Simulation summary

Crystal, Functional, Remark, Li–V pair migration energy along [1-10] (Rh sites) [eV], Li–V pair migration energy along [33-2] (Rh sites) [eV], Lithium interstitial or interstitialcy migration barrier in the [1-10] direction [eV], Lithium interstitial or interstitialcy migration barrier in the [33-2] direction [eV]
lithium diffusion along the Σ11 (113)[1-10] symmetric tilt grain boundary in face-centered cubic rhodium, PBEsol, the same calculation in r2SCAN missed its lab check, 1.13, 1.86, 2.22, 2.32